Relaxed structures from a DFT study of Fe on In's site at the In core of the 90° Shockley partial in InP (F-43m)

They can include metastable forms and reference structures, such as a clean host or a free molecule. Learned potentials proposed many of the starting structures, and made any amorphous part.

The defect in the dipole's cell (FeIn287P288, net moment 3 μB), relaxed in r2SCAN:
576
Lattice="20.4103 -20.5032 0.021 22.9027 20.5032 -0.0398 0 0 16.707" pbc="T T T"
P 11.416 -10.67 0.022
P 28.302 -7.265 -0.002
In 8.967 -6.351 0.014
In 30.702 -6.432 0.02
P 30.781 -3.864 0.006
P 37.695 -3.928 -0.002
P 8.882 -3.789 0.014
In 3.975 -2.978 0.009
In 18.916 -2.983 -0.004
In 1.127 0.429 0.004
P 36.879 2.936 -0.008
In 24.47 3.864 -0.017
P 17.409 6.407 -0.006
P 24.592 6.419 -0.009
P 31.88 6.359 0.038
In 19.804 7.258 -0.012
In 27.013 7.268 -0.002
In 34.305 7.25 -0.007
P 12.65 9.795 -0.017
P 19.832 9.815 0
P 27.055 9.831 -0.007
In 15.044 10.629 0.028
In 22.227 10.685 -0.012
In 29.475 10.693 0.007
P 22.184 13.245 -0.017
P 29.453 13.259 -0.015
In 17.393 14.027 -0.006
In 24.589 14.103 -0.022
In 19.642 17.494 -0.032
P 3.555 -0.44 0.07
In 8.357 0.434 0.071
In 31.861 3.78 0.111
P 15.007 13.178 0.085
Fe 14.858 0.667 0.19
In 33.184 -3.087 0.286
P 33.932 -0.616 0.9
In 12.336 0.646 1.513
P 36.005 -0.628 1.741
P 12.728 -3.752 1.936
In 12.664 -6.323 2.034
In 15.221 -2.926 2.041
P 30.045 -0.498 2.003
P 15.651 -0.394 2.045
In 18.103 0.437 2.035
In 25.366 0.445 1.987
In 40.857 0.448 2.039
P 11.456 3.033 2.018
In 6.77 3.898 2.038
In 9.07 7.281 2.028
In 23.231 17.512 2.049
P 22.852 20.059 2.045
P 17.629 -17.507 2.089
In 20.042 -16.648 2.095
P 19.915 -14.094 2.093
P 27.088 -14.059 2.067
In 15.03 -13.268 2.098
In 22.322 -13.242 2.091
P 15.036 -10.689 2.093
P 22.286 -10.684 2.087
P 29.45 -10.68 2.075
In 31.859 -9.899 2.085
In 10.209 -9.771 2.115
In 17.462 -9.822 2.094
In 24.685 -9.822 2.086
P 31.844 -7.36 2.09
P 17.514 -7.254 2.096
P 24.719 -7.267 2.083
P 10.223 -7.187 2.104
In 19.941 -6.404 2.089
In 27.119 -6.423 2.082
P 27.224 -3.864 2.072
P 5.237 -3.811 2.108
P 20.091 -3.845 2.092
In 36.514 -3.141 2.101
In 22.514 -2.97 2.075
In 29.62 -3.04 2.091
In 7.664 -2.911 2.14
P 22.923 -0.429 2.05
In 4.825 0.432 2.123
P 4.407 2.976 2.072
P 18.452 2.982 2.059
P 25.695 2.991 2.057
In 35.544 3.719 2.079
In 20.856 3.844 2.065
In 28.151 3.822 2.069
In 13.806 3.954 2.055
P 35.507 6.316 2.068
P 20.988 6.403 2.078
P 28.236 6.39 2.079
P 13.849 6.485 2.078
In 30.67 7.236 2.13
In 16.252 7.267 2.087
In 23.39 7.275 2.078
P 16.248 9.812 2.111
P 23.433 9.836 2.079
P 30.7 9.817 2.095
In 18.638 10.663 2.089
In 25.844 10.698 2.079
P 18.588 13.216 2.091
P 25.817 13.261 2.071
In 20.974 14.087 2.074
In 28.234 14.131 2.077
P 20.843 16.643 2.056
In 34.225 -6.539 2.22
P 7.292 -0.367 2.24
P 33.03 2.883 2.249
P 34.165 -4 2.408
In 32.348 0.415 2.648
P 12.35 -0.436 3.893
In 28.821 0.427 4.034
In 37.089 0.427 3.992
In 11.643 -2.899 4.094
P 26.434 -0.44 4.122
P 39.571 -0.437 4.056
In 1.153 0.434 4.148
In 21.715 0.437 4.139
P 14.925 2.983 4.137
P 22.055 2.985 4.148
P 36.851 2.97 4.148
P 7.888 3.104 4.147
In 39.292 3.838 4.13
In 10.283 3.93 4.117
In 24.479 3.852 4.144
P 10.261 6.474 4.116
P 24.446 16.652 4.141
In 19.641 17.526 4.132
P 21.235 -17.519 4.181
In 23.637 -16.662 4.183
P 16.277 -14.106 4.18
P 23.51 -14.108 4.179
In 25.904 -13.251 4.172
In 18.698 -13.246 4.179
P 11.419 -10.683 4.195
P 18.676 -10.686 4.176
P 25.854 -10.699 4.173
In 28.251 -9.873 4.167
In 13.834 -9.773 4.174
In 21.09 -9.831 4.175
P 21.138 -7.272 4.171
P 28.248 -7.33 4.172
P 13.86 -7.191 4.154
In 30.66 -6.594 4.184
In 16.305 -6.354 4.174
In 23.542 -6.404 4.168
In 9.03 -6.242 4.197
P 30.639 -4.07 4.163
P 37.706 -3.903 4.202
P 16.408 -3.785 4.169
P 23.681 -3.847 4.161
P 9.066 -3.636 4.205
In 3.948 -2.987 4.184
In 18.876 -2.962 4.163
In 26.086 -2.987 4.157
P 3.564 -0.442 4.166
P 19.258 -0.417 4.161
P 29.349 2.946 4.179
In 17.312 3.836 4.164
P 31.876 6.35 4.242
P 17.407 6.395 4.178
P 24.604 6.415 4.158
In 34.308 7.234 4.163
In 12.655 7.288 4.167
In 19.801 7.251 4.17
In 27.024 7.277 4.162
P 12.642 9.828 4.172
P 19.829 9.808 4.174
P 27.075 9.847 4.163
In 15.051 10.614 4.208
In 22.223 10.679 4.168
In 29.498 10.73 4.175
P 22.178 13.237 4.162
P 29.508 13.311 4.16
In 17.395 14.044 4.186
In 24.581 14.096 4.156
In 14.718 0.418 4.272
In 31.845 3.771 4.331
P 15.027 13.154 4.262
In 8.365 0.585 4.394
In 32.925 -3.124 4.487
P 32.248 -0.634 5.126
In 10.847 0.59 5.657
P 30.168 -0.631 5.946
P 36.125 -0.501 6.137
In 40.829 0.432 6.147
P 17.524 -7.248 6.25
P 20.092 -3.84 6.24
In 29.58 -3.126 6.236
In 22.516 -2.972 6.247
P 22.908 -0.429 6.226
In 25.325 0.46 6.227
P 11.44 3.036 6.184
P 25.672 3.003 6.243
In 20.886 3.842 6.245
In 13.825 3.87 6.237
In 28.115 3.853 6.238
P 13.835 6.424 6.241
In 9.069 7.273 6.217
In 23.4 7.268 6.249
P 25.804 13.242 6.243
In 20.975 14.096 6.247
In 28.218 14.104 6.242
P 20.838 16.656 6.225
In 23.228 17.524 6.227
P 22.863 20.075 6.192
P 17.604 -17.518 6.262
In 20.024 -16.661 6.267
P 19.903 -14.103 6.27
P 27.084 -14.067 6.275
In 22.313 -13.252 6.268
In 15.073 -13.225 6.27
P 15.054 -10.659 6.258
P 22.277 -10.692 6.266
P 29.45 -10.682 6.257
In 31.853 -9.878 6.286
In 10.216 -9.771 6.282
In 17.478 -9.809 6.262
In 24.675 -9.83 6.258
P 24.705 -7.275 6.26
P 31.844 -7.337 6.297
P 10.231 -7.185 6.281
In 19.948 -6.398 6.254
In 27.106 -6.449 6.262
In 12.671 -6.307 6.266
P 27.187 -3.895 6.258
P 5.204 -3.847 6.265
P 12.74 -3.724 6.276
In 36.508 -3.05 6.275
In 7.615 -2.925 6.27
In 15.245 -2.923 6.301
P 6.998 -0.436 6.325
In 4.63 0.424 6.302
In 18.125 0.434 6.302
P 4.387 2.982 6.26
P 18.483 2.979 6.255
In 35.638 3.843 6.279
In 6.762 3.886 6.26
P 20.998 6.403 6.255
P 28.225 6.413 6.259
P 35.556 6.402 6.254
In 16.231 7.25 6.269
In 30.657 7.264 6.305
P 16.242 9.799 6.295
P 23.433 9.828 6.254
P 30.698 9.837 6.27
In 18.635 10.65 6.263
In 25.844 10.682 6.251
P 18.595 13.202 6.264
In 34.236 -6.53 6.365
P 33.216 2.939 6.43
P 34.19 -3.985 6.483
P 15.679 -0.39 6.456
In 33.843 0.463 6.82
P 10.583 -0.44 8.03
P 26.619 -0.427 8.246
In 29.11 0.436 8.185
In 37.366 0.403 8.171
In 25.896 -13.203 8.347
P 25.873 -10.653 8.348
In 28.276 -9.819 8.342
P 21.132 -7.258 8.349
P 13.895 -7.235 8.33
In 23.542 -6.395 8.348
P 16.483 -3.845 8.348
P 23.685 -3.832 8.34
In 18.926 -2.987 8.345
In 26.093 -2.958 8.337
In 11.273 -2.908 8.267
P 19.367 -0.454 8.334
P 39.756 -0.451 8.283
In 21.766 0.443 8.322
P 36.88 2.935 8.347
P 7.935 2.978 8.326
P 22.068 2.991 8.339
P 29.38 2.977 8.307
P 15.006 3.112 8.342
In 10.293 3.893 8.277
In 17.38 3.905 8.349
In 24.483 3.866 8.336
In 39.297 3.851 8.326
P 10.254 6.441 8.3
P 24.597 6.421 8.345
In 34.304 7.249 8.346
In 12.654 7.253 8.328
In 19.832 7.285 8.346
P 12.647 9.795 8.338
P 27.053 9.827 8.347
In 22.237 10.696 8.342
P 29.442 13.246 8.34
P 22.185 13.253 8.337
In 17.393 14.027 8.348
In 24.59 14.106 8.332
P 24.458 16.662 8.316
In 19.643 17.495 8.322
P 21.221 -17.522 8.358
In 23.618 -16.658 8.362
P 16.282 -14.093 8.363
P 23.512 -14.099 8.357
In 18.703 -13.235 8.362
P 11.416 -10.671 8.376
P 18.673 -10.673 8.357
In 13.843 -9.804 8.353
In 21.089 -9.82 8.354
P 28.302 -7.264 8.351
In 8.953 -6.369 8.371
In 16.335 -6.397 8.351
In 30.702 -6.432 8.374
P 30.78 -3.864 8.36
P 37.696 -3.927 8.352
P 8.855 -3.815 8.371
In 3.968 -2.979 8.362
P 3.541 -0.441 8.427
In 1.117 0.427 8.36
In 8.195 0.403 8.397
P 17.442 6.448 8.355
P 31.879 6.358 8.391
In 27.017 7.266 8.351
P 19.842 9.836 8.354
In 15.042 10.628 8.383
In 29.472 10.684 8.361
P 15.007 13.178 8.439
In 31.859 3.779 8.463
In 33.184 -3.087 8.64
In 14.554 0.602 8.57
P 33.932 -0.615 9.254
In 12.062 0.596 9.817
P 36.005 -0.628 10.096
P 12.758 -3.723 10.283
In 25.379 0.448 10.341
P 17.631 -17.507 10.445
P 19.915 -14.093 10.447
P 27.083 -14.064 10.42
In 22.323 -13.241 10.446
P 15.037 -10.689 10.447
P 22.285 -10.683 10.44
P 29.447 -10.675 10.427
In 31.858 -9.899 10.441
In 17.463 -9.821 10.45
In 24.685 -9.82 10.44
P 31.844 -7.36 10.444
P 24.717 -7.263 10.435
In 19.942 -6.403 10.443
In 27.117 -6.421 10.434
In 12.675 -6.299 10.384
P 27.221 -3.861 10.424
P 20.095 -3.843 10.446
In 22.518 -2.966 10.429
In 29.617 -3.038 10.443
In 15.283 -2.923 10.416
P 30.039 -0.495 10.354
P 22.941 -0.425 10.407
In 18.282 0.427 10.449
In 40.862 0.448 10.399
P 4.392 2.974 10.425
P 11.424 3.038 10.366
P 18.506 2.984 10.434
P 25.7 2.995 10.415
In 35.543 3.72 10.432
In 28.155 3.825 10.425
In 6.755 3.891 10.386
In 13.785 3.942 10.405
In 20.896 3.855 10.434
P 35.506 6.317 10.422
P 21.004 6.413 10.436
P 28.239 6.393 10.434
P 13.84 6.477 10.434
In 9.062 7.286 10.377
In 16.244 7.264 10.444
In 23.403 7.282 10.435
P 23.437 9.841 10.434
P 30.705 9.82 10.45
In 18.636 10.664 10.445
In 25.847 10.699 10.434
P 18.588 13.217 10.446
P 25.814 13.261 10.425
In 20.974 14.088 10.429
In 28.231 14.128 10.431
P 20.843 16.645 10.411
In 23.232 17.514 10.405
P 22.86 20.062 10.413
In 20.044 -16.648 10.452
In 15.031 -13.268 10.452
In 10.215 -9.764 10.47
P 17.515 -7.253 10.457
P 10.234 -7.179 10.457
P 5.227 -3.816 10.461
In 36.515 -3.141 10.455
In 7.652 -2.917 10.497
P 15.913 -0.438 10.485
In 4.797 0.429 10.492
In 30.673 7.239 10.485
P 16.245 9.811 10.466
In 34.225 -6.539 10.574
P 7.251 -0.379 10.618
P 33.029 2.884 10.602
P 34.166 -4 10.762
In 32.344 0.416 10.998
P 12.355 -0.433 12.191
In 37.089 0.427 12.345
In 11.652 -2.888 12.445
P 39.57 -0.437 12.412
In 28.821 0.429 12.391
In 10.251 3.952 12.449
P 21.239 -17.52 12.539
In 23.642 -16.664 12.544
P 16.278 -14.106 12.534
P 23.511 -14.109 12.535
In 25.906 -13.253 12.528
In 18.699 -13.246 12.534
P 11.421 -10.68 12.549
P 18.677 -10.686 12.532
P 25.854 -10.7 12.526
In 28.25 -9.872 12.521
In 13.836 -9.767 12.526
In 21.091 -9.83 12.529
P 21.138 -7.271 12.527
P 28.246 -7.329 12.524
P 13.864 -7.184 12.505
In 30.659 -6.592 12.538
In 16.309 -6.351 12.541
In 23.542 -6.401 12.523
In 9.035 -6.238 12.547
P 30.638 -4.068 12.516
P 23.681 -3.844 12.517
In 3.95 -2.986 12.541
In 18.893 -2.961 12.527
In 26.086 -2.984 12.512
P 26.435 -0.437 12.483
In 1.166 0.434 12.52
In 21.782 0.439 12.528
P 29.351 2.948 12.536
P 14.921 2.973 12.474
P 22.074 2.99 12.522
P 36.851 2.97 12.502
P 7.873 3.091 12.495
In 17.307 3.83 12.515
In 39.293 3.838 12.485
In 24.492 3.857 12.508
P 17.406 6.391 12.529
P 24.611 6.42 12.517
P 10.253 6.491 12.467
In 34.309 7.237 12.518
In 12.654 7.285 12.523
In 19.799 7.251 12.522
In 27.03 7.282 12.519
P 12.641 9.827 12.526
P 19.829 9.808 12.528
P 27.079 9.851 12.518
In 22.223 10.68 12.522
In 29.501 10.733 12.528
P 22.179 13.238 12.516
P 29.512 13.315 12.512
In 17.395 14.044 12.54
In 24.582 14.097 12.511
P 24.447 16.653 12.497
In 19.642 17.526 12.488
P 37.706 -3.903 12.557
P 16.426 -3.785 12.556
P 9.073 -3.633 12.553
P 3.581 -0.439 12.559
P 19.356 -0.432 12.581
In 14.745 0.398 12.581
P 31.877 6.352 12.597
In 15.049 10.615 12.561
P 15.027 13.155 12.616
In 8.394 0.578 12.743
In 31.845 3.773 12.685
In 32.924 -3.123 12.84
P 32.247 -0.634 13.478
In 10.901 0.6 13.977
P 30.169 -0.631 14.3
P 36.123 -0.501 14.489
In 40.828 0.433 14.502
P 11.415 3.058 14.506
P 17.606 -17.518 14.616
In 20.027 -16.661 14.623
P 19.905 -14.104 14.625
P 27.089 -14.068 14.63
In 22.315 -13.252 14.623
In 15.073 -13.223 14.622
P 15.053 -10.658 14.61
P 22.277 -10.693 14.62
P 29.451 -10.679 14.613
In 31.854 -9.876 14.639
In 10.218 -9.765 14.636
In 17.479 -9.81 14.618
In 24.676 -9.83 14.612
P 17.526 -7.25 14.612
P 24.705 -7.276 14.613
P 31.844 -7.335 14.65
P 10.237 -7.178 14.632
In 27.107 -6.45 14.616
In 19.951 -6.4 14.614
In 12.678 -6.297 14.616
P 27.187 -3.896 14.612
P 5.216 -3.838 14.619
P 20.097 -3.845 14.608
P 12.758 -3.717 14.62
In 29.58 -3.126 14.59
In 22.519 -2.975 14.609
In 36.507 -3.049 14.628
In 7.63 -2.919 14.621
P 22.932 -0.435 14.621
In 18.075 0.418 14.639
In 25.341 0.46 14.6
P 4.402 2.98 14.619
P 18.458 2.967 14.612
P 25.679 3.004 14.606
In 13.809 3.843 14.577
In 20.86 3.837 14.604
In 35.638 3.843 14.632
In 6.777 3.884 14.617
In 28.12 3.855 14.597
P 13.834 6.405 14.59
P 20.991 6.398 14.608
P 28.228 6.415 14.615
P 35.556 6.403 14.608
In 16.223 7.246 14.616
In 9.072 7.276 14.576
In 23.394 7.266 14.603
P 16.24 9.796 14.647
P 23.432 9.827 14.607
P 30.701 9.841 14.624
In 18.633 10.646 14.617
In 25.844 10.685 14.605
P 18.595 13.199 14.618
P 25.809 13.246 14.597
In 20.974 14.094 14.601
In 28.225 14.11 14.595
P 20.839 16.654 14.579
In 23.229 17.523 14.583
P 22.861 20.074 14.552
In 34.236 -6.529 14.718
In 15.253 -2.855 14.668
P 7.085 -0.419 14.732
In 4.696 0.425 14.681
In 30.66 7.267 14.66
P 34.189 -3.984 14.836
P 33.216 2.94 14.784
P 15.603 -0.312 14.861
In 33.842 0.464 15.172
P 10.818 -0.371 16.407
In 29.117 0.435 16.544
In 37.362 0.403 16.522
In 11.308 -2.89 16.611
P 39.75 -0.453 16.634
P 26.63 -0.432 16.613
In 10.322 3.898 16.632
P 21.229 -17.52 16.713
In 23.629 -16.659 16.718
P 16.281 -14.093 16.715
P 23.515 -14.1 16.711
In 18.702 -13.237 16.715
In 25.899 -13.203 16.7
P 18.674 -10.675 16.711
P 25.874 -10.653 16.701
In 13.843 -9.802 16.705
In 21.09 -9.823 16.708
In 28.278 -9.821 16.698
P 21.135 -7.263 16.706
P 13.893 -7.234 16.682
In 16.33 -6.386 16.703
In 23.544 -6.4 16.704
P 16.471 -3.832 16.704
P 23.69 -3.838 16.698
In 26.096 -2.961 16.693
P 19.316 -0.447 16.693
In 21.725 0.438 16.685
P 7.963 2.99 16.688
P 14.892 2.966 16.689
P 22.052 2.986 16.691
P 29.384 2.976 16.663
In 17.267 3.853 16.682
In 39.295 3.852 16.678
P 10.265 6.445 16.657
In 12.664 7.253 16.674
P 24.463 16.661 16.669
